Simulation summary

When hexagonal GaN(10$\bar{1}$0) on Ge$_2$ON$_2$(010), coincidence cell 2 is calculated with r²SCAN+rVV10, the separation work is 3.52 J/m², the shortest distance across the interface is 1.87 Å and the interface dipole is -0.559 eV.

We ran r²SCAN+rVV10 on Fm-3m BaO(100) on F-43m CdTe(110) and found that its separation work is 0.466 J/m², its shortest distance across the interface is 2.18 Å and its interface dipole is -2.07 eV.

When YPd$_3$(100) on TiN(100) is calculated with r²SCAN+rVV10, the separation work is 2.79 J/m², the shortest distance across the interface is 2.15 Å and the ΔΦ (YPd$_3$ relative to TiN) is 2.02 eV.

We ran r²SCAN+rVV10 on Cmcm TiSi2(010) on F-43m InP(110) (remark: this method failed a lab check: work of separation) and found that its separation work is 1.79 J/m².

When cubic CdSe(111)A on CaZn$_2$As$_2$(0001) is calculated with r²SCAN+rVV10, the separation work is 0.837 J/m² and the shortest distance across the interface is 2.69 Å.

When trigonal La$_2$O$_3$(0001) on AlAs(111)A is calculated with r²SCAN+rVV10, the separation work is 1.96 J/m², the shortest distance across the interface is 1.83 Å and the interface dipole is -1.97 eV.

We ran r²SCAN+rVV10 on a CuPd(110)/PbF$_2$(111) (fluorite type) stack (remark: this method failed a lab check: a work of adhesion's change between two substrates) and found that its ideal work of separation (W$_{sep}$) is 0.810 J/m², its W$_{adh}$ (upper limit 2 × metal surface energy) is 0.811 J/m² and its contact angle θ is 126 degrees.

We ran r²SCAN+rVV10 on Pt(111) on YH$_2$(111) and found that its separation work is 3.68 J/m², its shortest distance across the interface is 2.66 Å and its ΔΦ (Pt relative to YH$_2$) is 2.96 eV.

When SrCaSn(001) on BeO(10$\bar{1}$0) is calculated with r²SCAN+rVV10, the separation work is 0.998 J/m², the shortest distance across the interface is 2.51 Å and the interface dipole is -0.201 eV.

When Pm-3m RuAl(110) on Cmcm LaRh(111), fit 3 is calculated with r²SCAN+rVV10, the separation work is 2.85 J/m², the shortest distance across the interface is 2.46 Å and the ΔΦ (RuAl relative to LaRh) is 1.60 eV.

We ran r²SCAN+rVV10 on Mg(10$\bar{1}$0) on NdPt$_2$(111), coincidence cell 4 and found that its separation work is 2.65 J/m², its shortest distance across the interface is 2.56 Å and its ΔΦ (Mg relative to NdPt$_2$) is -0.361 eV.

We ran r²SCAN+rVV10 on ZnSe(110) on CuGaSe$_2$(110) and found that its separation work is 1.07 J/m², its shortest distance across the interface is 2.38 Å and its interface dipole is -0.155 eV.

When Pt(111) on Os(0001), coincidence cell 2 is calculated with r²SCAN+rVV10, the separation work is 4.85 J/m², the shortest distance across the interface is 2.57 Å and the ΔΦ (Pt relative to Os) is 0.421 eV.

We ran r²SCAN+rVV10 on Ag(100) on BaZnOS(010) (remark: this method failed a lab check: work of separation) and found that its separation work is 0.781 J/m².

We ran r²SCAN+rVV10 on HoTl(100) on Zr(0001), coincidence cell 4 and found that its separation work is 2.78 J/m², its shortest distance across the interface is 2.91 Å and its ΔΦ (HoTl relative to Zr) is -0.900 eV.

We ran r²SCAN+rVV10 on Fd-3m Mg2GeO4(110) on Fd-3m ZnFe2O4(110) and found that its separation work is 3.78 J/m², its shortest distance across the interface is 1.77 Å and its interface dipole is 0.0590 eV.